Computed values

At the PBEsol level, the point defect B<sub>N</sub> (next to 2 Ti and 4 Zr) in HfZr<sub>4</sub>TiN<sub>6</sub> in Pm (substituted fraction x = 1/12) shows a density of states within about 0.4 eV of the Fermi level of 0.325 states/eV per atom. According to PBEsol, the neutral point defect V<sub>Zr</sub> (14-fold site) in Zr<sub>4</sub>PtCu in P4/mmm (24-atom supercell) has a density of states within about 0.4 eV of the Fermi level of 0.888 states/eV per atom. At the r²SCAN-L level, the neutral point defect Au<sub>i</sub> in Pd<sub>6</sub>AuSn<sub>12</sub> in R-3 (38-atom supercell) (remark: doubtful) shows a density of states within about 0.4 eV of the Fermi level of 0.445 states/eV per atom. According to rev-vdW-DF2, Ta substituting for Nb (site 3 of 4) in Nb8RuAl3C4 in Imm2 (12.5% Ta) has a density of states within about 0.4 eV of the Fermi level of 0.423 states/eV per atom. According to r2SCAN, the neutral point defect V<sub>Ru</sub> (next to 4 Al, 2 Co, 4 Ru and 4 Ta) in TaRu<sub>3</sub>Co<sub>2</sub>Al<sub>4</sub> in Amm2 (40-atom supercell) has a density of states within about 0.4 eV of the Fermi level of 0.378 states/eV per atom, a spin polarisation near the Fermi level of -2.28 %, a net spin moment of the cell of 1.968 μB and a largest spin moment on one atom of 0.637 μB. At the HSE06 level, the point defect Pb<sub>Ti</sub> in D019 Ti<sub>3</sub>In (substituted fraction x = 1/18) (remark: doubtful: the average over energy may be far from the value at the Fermi level itself, and can even change the other way) shows a density of states within about 0.4 eV of the Fermi level of 0.699 states/eV per atom. According to r²SCAN+rVV10, Pd2InS3 in P-3m1 has a density of states within about 0.4 eV of the Fermi level of 0.425 states/eV per atom. According to PBEsol, Cr<sub>3</sub>OsS<sub>4</sub> in P-1 has a density of states within about 0.4 eV of the Fermi level of 0.508 states/eV per atom, a shear modulus (Hill average) of 90.06 GPa, a Young's modulus (Hill average) of 231.5 GPa, a highest zone-centre vibration of the computed cell of 515.5 cm⁻¹, a Poisson's ratio (Hill average) of 0.285 and a longitudinal speed of sound in a polycrystal of 6.396 km/s. At the HSE06 level, the point defect Ca<sub>Sr</sub> in Sr<sub>2</sub>Rh<sub>3</sub>Sn in R-3m (substituted fraction x = 1/8) shows a density of states within about 0.4 eV of the Fermi level of 0.399 states/eV per atom. According to r²SCAN+rVV10, the neutral point defect V<sub>Si</sub> (5-fold site) in CaNiSi<sub>3</sub> in I4mm (25-atom supercell) has a density of states within about 0.4 eV of the Fermi level of 0.263 states/eV per atom. According to N12, the neutral point defect Ta<sub>Nb</sub> (site 2 of 4) in HfTaNb<sub>6</sub> in Amm2 (32-atom supercell) has a density of states within about 0.4 eV of the Fermi level of 1.429 states/eV per atom. At the optB88-vdW level, A15 Ta<sub>3</sub>Au shows a density of states within about 0.4 eV of the Fermi level of 1.123 states/eV per atom.